DFT results

Na3Co2S2Cl3 (I4/mmm) by r²SCAN+rVV10 → density 3.07 g/cm³, cohesive energy 3.72 eV/atom, states at Fermi level 0.192 per eV per atom
AgSrO2 (C2/m) by r²SCAN → density 6.13 g/cm³, energy above competing phases 14 meV/atom, cohesive energy 4.24 eV/atom
LiLuMgSe3 (R3m) by r²SCAN+rVV10 → density 4.96 g/cm³, cohesive energy 4.40 eV/atom
Mn4AsCl5 (P-1) by r²SCAN+U+rVV10 → density 3.36 g/cm³, energy above competing phases 40 meV/atom
WMoO6 (Pc) by r²SCAN+U → density 5.92 g/cm³, energy above competing phases 4 meV/atom
LaCeOs4B4 (F222) by GGA-PBE → density 11.79 g/cm³, energy above competing phases 0 meV/atom, cohesive energy 7.18 eV/atom, states at Fermi level 0.43 per eV per atom
Rb3NaSe2 (Ibam) by r²SCAN+rVV10 → density 3.39 g/cm³, energy above competing phases 41 meV/atom, cohesive energy 2.75 eV/atom
LaCrS3 (Cmcm) by r²SCAN → density 4.74 g/cm³, cohesive energy 5.02 eV/atom [experiment: LaCrS3 (triclinic): density 4.24 g/cm³ (single crystal, X-ray density)]
CaScAs2 (R-3m), spin-restricted by r²SCAN → density 4.17 g/cm³, cohesive energy 4.27 eV/atom, states at Fermi level 0.52 per eV per atom
Ag2MnGeS4 (I-4) by r²SCAN → density 4.43 g/cm³, energy above competing phases -8 meV/atom, cohesive energy 3.60 eV/atom
LaBeAl (P-6m2) by r²SCAN → density 4.25 g/cm³, energy above competing phases 187 meV/atom, cohesive energy 3.94 eV/atom, states at Fermi level 0.68 per eV per atom
Fe3Te (P-3m1) by r²SCAN → density 6.99 g/cm³, energy above competing phases 68 meV/atom, cohesive energy 4.07 eV/atom, states at Fermi level 0.62 per eV per atom
SrPdSb (Pnma) by r²SCAN → density 7.02 g/cm³, energy above competing phases 27 meV/atom, cohesive energy 3.80 eV/atom, states at Fermi level 0.53 per eV per atom
WIrGa (F-43m) by GGA-PBE → density 14.10 g/cm³, energy above competing phases 149 meV/atom, cohesive energy 6.30 eV/atom, states at Fermi level 0.04 per eV per atom
Sr2GeS4 (P2_1) by GGA-PBE → density 3.40 g/cm³, energy above competing phases 14 meV/atom, cohesive energy 4.16 eV/atom [experiment: Sr2GeS4 (monoclinic, P21/m): density 3.56 g/cm³ (calculated from X-ray cell)]
BaSr2BN3 (P4mm) by r²SCAN+rVV10 → density 4.70 g/cm³, energy above competing phases 5 meV/atom, cohesive energy 4.95 eV/atom
CsRbAu2 (P6_3/mmc) by GGA-PBE → density 5.38 g/cm³, energy above competing phases 36 meV/atom, cohesive energy 2.17 eV/atom
LiNi3FeO5 (Cm) by r²SCAN+U → density 5.83 g/cm³
Th2NiBi2F2 (P-4m2) by r²SCAN → density 11.02 g/cm³, energy above competing phases 230 meV/atom, cohesive energy 5.10 eV/atom, states at Fermi level 0.05 per eV per atom
CsRbNa2O2 (P4/nmm) by r²SCAN → density 4.25 g/cm³, energy above competing phases 18 meV/atom, cohesive energy 2.75 eV/atom
LiCaAs (P6_3/mmc) by r²SCAN → density 3.27 g/cm³, energy above competing phases 26 meV/atom, cohesive energy 3.38 eV/atom
Co2Ni (Immm) by r²SCAN → density 9.19 g/cm³, cohesive energy 4.68 eV/atom, states at Fermi level 1.058 per eV per atom
lead manganite (P1) by r²SCAN+rVV10 → density 7.11 g/cm³, energy above competing phases 139 meV/atom, cohesive energy 4.69 eV/atom, states at Fermi level 0.20 per eV per atom
Li4Ni3FeO8 (C2/m) by r²SCAN → density 4.73 g/cm³, energy above competing phases 21 meV/atom, cohesive energy 4.60 eV/atom, states at Fermi level 0.06 per eV per atom